{"formula": "scandium trialuminide", "sg": "Pm-3m", "case": "rhodium atoms randomly occupying aluminum lattice sites, Al-site fraction 16%, overall site fraction 12.0/100", "xc": "DFT (PBEsol)", "N(E_F) [states/(eV atom)]": 0.45}
{"formula": "single Cl adatom on the Zr(0001) surface", "xc": "DFT (PBEsol)", "remark": "not checked against measurements", "adatom adsorption energy, E_ads = E(slab+atom) − E(slab) − E(atom) [eV]": -5.290}
{"formula": "P21/c ZrO2 with 6.25% of the cations replaced by Y and 3.12% by W", "case": "0 GPa, Zr29Y2WO64 quasirandom supercell, single configuration", "xc": "DFT (r2SCAN)", "remark": "not checked against measurements", "smallest pseudocubic lattice constant [Å]": 5.164, "intermediate-length cell edge in the pseudocubic setting [Å]": 5.233, "maximum pseudocubic lattice parameter [Å]": 5.342}
{"formula": "bare Si(100) slab with p(2×2) dimer buckling", "case": "C atom (in C2H6N; bonded to 3 H and N; one of 2 alike) of the adsorbed product of the step Ti(NMe2)4 → Ti(NMe2)3* + NMe2*, adsorbed at a surface density of 0.85 × 10¹⁴ per cm²", "xc": "r²SCAN ΔSCF on r²SCAN+rVV10 geometries", "remark": "not checked against measurements; the product may have lower forms", "core-level C 1s binding-energy shift relative to C bonded to 3 H and N in gaseous Ti(NMe2)4, a mean over 8 such atoms [eV]": -0.27, "initial-state part of the C 1s shift (relative to C bonded to 3 H and N in gaseous Ti(NMe2)4, a mean over 8 such atoms) [eV]": 1.30, "final-state (screening) part of the C 1s shift (relative to C bonded to 3 H and N in gaseous Ti(NMe2)4, a mean over 8 such atoms) [eV]": -1.57}
{"formula": "a bilayer of ZrSSe (Se-Zr-S from the bottom) on GaSe in AbbA CaB stacking", "case": "sites lettered from the bottom, anions in capitals, strained to a common lattice", "xc": "optB86b-vdW", "remark": "not checked against measurements", "valence band maximum with respect to the top-surface vacuum level [eV]": -5.814, "E_CBM w.r.t. the vacuum above the top surface [eV]": -5.266}
{"formula": "Bi/β-Mo2N(001) (single adatom, clean surface)", "xc": "rev-vdW-DF2", "remark": "the same calculation in r2SCAN+rVV10 missed its lab check on barriers", "lowest-barrier direction's hop activation energy [eV]": 1.456}
{"formula": "HfSiO4", "sg": "I41/amd", "case": "Ni on Hf's site, charge -2, spin 1, about C2v symmetry", "xc": "DD-PBE0 on HSE06 geometries", "total net spin on hafnium atoms [electrons]": 0.00, "total net spin on nickel atoms [electrons]": 1.82, "total net spin on oxygen atoms [electrons]": 0.17, "total net spin on silicon atoms [electrons]": 0.01}
{"formula": "amorphous indium gallium zinc oxide (In:Ga:Zn = 4:1:1 in atomic ratio) with interstitial oxygen", "case": "site hosting a peroxo group at defect charge 0, one O bound to two In (2.15, 2.37 Å) and the other to three In (2.15, 2.28, 2.38 Å)", "xc": "HSE06 (relaxed in HSE06)", "remark": "a learned potential made the glass; not checked against measurements, and a related check on crystals missed; one site in one model; includes a lasting rearrangement of the glass", "acceptor level (0/-1) below E_c [eV]": 0.58, "double acceptor level (-1/-2) below E_c [eV]": 1.10, "transition level (0/-2) above E_v [eV]": 1.42, "acceptor level (0/-1) above E_v [eV]": 1.68, "double acceptor level (-1/-2) above E_v [eV]": 1.16}
{"formula": "Al(N(CH3)2)2F* → Al(N(CH3)2)F* + N(CH3)2* on the Al/Ru-terminated RuAl(110) surface", "xc": "harmonic transition-state theory on RPBE//rev-vdW-DF2", "log10(k_1/s⁻¹), forward step, T = 200 °C": 5.3, "log10(k_1/s⁻¹), forward step, T = 300 °C": 6.6, "log10(k_1/s⁻¹), forward step, T = 400 °C": 7.5, "lg(k_rev/s⁻¹) at 300 °C, site-normalised, unit coverages": 8.6, "reactive sticking coefficient at 300 °C (log10)": -3.2}
{"formula": "aqueous complexation of the [Fe(C2H4NO2)(H2O)4]⁺ cation by the C2H4NO2⁻ anion to produce [Fe(C2H4NO2)2(H2O)2] + 2 H2O", "case": "ligand, in any protonation state: glycinate", "xc": "PBE0-D3(BJ)/SMD//B3LYP-D4 with no outer waters", "remark": "the same calculation in ωB97M-V/SMD missed its lab check; the method's mean absolute error on like measurements is 10.0 log units", "log stability constant (log₁₀ K) at 25 °C": 10.2}
{"formula": "gaseous HfC17H35NO5 in the saturated vapor over solid Hf2(C8H14NO2)2(OiPr)6 (C8H14NO2 has SMILES COCCN=C(C)C=C(C)[O-])", "case": "1-formula-unit primitive cell of a hypothetical P-1 molecular crystal, packed as in the analogous Zr compound", "xc": "r²SCAN+rVV10//rev-vdW-DF2", "remark": "the same calculation in rev-vdW-DF2 missed its lab check on differences between like compounds; melting and decomposition are ignored", "mole fraction x at the 1 Torr vapor-pressure temperature": 0.99}
{"formula": "Ni(iPr-amd)2* → Ni(CH3CH(CH3)NC(CH3)NC(CH3)CH3)(iPr-amd)* + H* on Al/Ni-terminated NiAl(110) at a CH3 precoverage of 2.4 nm⁻²", "case": "1.64 nm² cell, iPr-amd: N,N'-diisopropylacetamidinate", "xc": "harmonic transition-state theory on rev-vdW-DF2", "remark": "this method missed its lab check on clean surfaces' barriers; the barrier may be far too high, as the path may not begin at the reactant's lowest pose; the surface itself rearranges; any barrier to entering the layer is left out; may be too fast, as any rise to the separated fragments isn't counted", "log10(reaction probability per collision from the gas) at 300 °C, site blocking by the layer ignored": 0.0}
{"formula": "added Ni atom in a-Y2O3", "case": "q = +3, midgap Fermi level, mean over the most stable site in each supercell", "xc": "HSE06 on r²SCAN geometries", "remark": "not checked against measurements; a learned potential made the glass; the glass settled further in some cells", "solution energy relative to an isolated Ni atom [eV]": -1.16}
{"formula": "excess hydrogen atom in a-Cu60Zr40", "case": "averaged over cells, excluding ZPE", "xc": "RPBE on rescaled r²SCAN geometries", "remark": "the same calculation in r2SCAN missed its lab check on diffusion barriers; for H in metallic glasses such barriers are mostly above the measured ones; a learned potential made the glass", "activation energy for permeation per atom relative to H2 gas [eV]": 0.05, "E_a,diff [eV]": 0.72}
{"formula": "SnF⁻ channel of dissociative electron attachment to gaseous SnF(hmds), with loss of neutral hmds", "case": "hmds: bis(trimethylsilyl)amido", "xc": "r²SCAN-D4//ωB97X-D3(BJ)", "remark": "not checked against measurements", "thermodynamic threshold (T = 0 K) [eV]": 2.18}
{"formula": "bare Cu(111) slab", "case": "Hf atom (bonded to 4 N, and to Cu of the surface) of intact adsorbed Hf(NEtMe)4, adsorbed at a surface density of 0.67 × 10¹⁴ per cm²", "xc": "PBEsol ΔSCF on r²SCAN+rVV10 geometries", "remark": "its lab check passed, but had no case like this; its calibration, in a metal, may not carry over; less sure for a transition metal in a compound", "Hf 4f7/2 core-level binding energy relative to E_F (calibrated against one experimental peak) [eV]": 15.29}